Computed values

B3LYP-D4/C-PCM with no outer waters gives [Ge(C4H4O6)(OH)2(H2O)] in water (trigonal bipyramidal, singlet, ligand bound by 1 alcohol O and 1 carboxyl O, protonated at alcohol O and carboxyl O; ligand, in any protonation state: L-tartrate) a bond length from Ge to the ligand's alcohol O of 1.805 Å, a bond length from Ge to the ligand's carboxyl O of 1.903 Å, a bond length from Ge to hydroxide of 1.776 Å and a bond length from Ge to water of 2.085 Å. B3LYP-D4/C-PCM with no outer waters predicts that [Ge(C3H4O3)(OH)2(H2O)] in water (trigonal bipyramidal, singlet, ligand bound by 1 alcohol O and 1 carboxyl O; ligand, in any protonation state: L-lactate) has a bond length from Ge to the ligand's alcohol O of 1.797 Å, a bond length from Ge to the ligand's carboxyl O of 1.909 Å, a bond length from Ge to hydroxide of 1.780 Å and a bond length from Ge to water of 2.075 Å.